Within DFT-PBEsol, a (010)-oriented CsPdBr3 surface [No. 12] (5.4 Å thick film) is found to have an IP of 6.17 eV.